Calculated properties

## adsorbed Au atom on free-standing monolayer 2H-WSe<sub>2</sub> under 2% biaxial compressive strain
r2SCAN+rVV10 results
remark: not checked against measurements
defect formation energy in the neutral charge state, with the Au chemical potential set by fcc Au: 2.87 eV

## SiH<sub>3</sub>* on NiSi<sub>2</sub>(111) (Si-terminated) with 9.5 Cl per nm² pre-adsorbed, supercell area of 1.15 nm²
rev-vdW-DF2 results
remark: the surface itself rearranges; the layer rearranges into a higher form than its reference, and a lower one may exist
Bader charge on the adsorbate (net): 0.26 e
change in work function due to adsorption: -0.21 eV
harmonic ν<sub>max</sub> of the adsorbate: 2236 1/cm

## bimolecular gas-phase exchange Ta(CH<sub>3</sub>O)<sub>2</sub>(CH<sub>3</sub>)<sub>3</sub> + Al(CH<sub>3</sub>)<sub>3</sub> → Ta(CH<sub>3</sub>O)(CH<sub>3</sub>)<sub>4</sub> + Al(CH<sub>3</sub>O)(CH<sub>3</sub>)<sub>2</sub>
PBE0-D3(BJ)//ωB97X-D3(BJ) results
remark: not checked against measurements; the saddle lies below the separated products
enthalpy of activation at 298 K (singlet pathway, from separated reactants): 15.3 kJ mol⁻¹

## rutile stannic oxide in P4<sub>2</sub>/mnm, In dopant on a Sn site, charge +1, spin 1, about C2v symmetry, nucleus: Sn with 6 O at 2.05 to 2.08 Å, 3.64 Å from the atom with the most spin, mean of 4 alike
PBEsol on HSE06 geometries results
remark: not a gapped ground state in this method
N↑ − N↓ in the atom's Voronoi cell: -0.001 electrons